hafnium disulfide (HfS2), freestanding sheet, in-plane uniaxial ε = +1.5%, ⊥ shortest lattice translation by GGA-PBEsol => avg. NN distance rNN 2.534 angstrom, vertical distance between the top and bottom atoms 2.880 angstrom, shortest center-to-vertex distance in the Hf coordination polyhedron 2.534 angstrom, maximum first-shell bond length around hafnium 2.546 angstrom, in-plane transverse strain -0.259 %
InGaNSb (space group Pmm2) by GGA-PBEsol => atomic volume 20.7 Å³/atom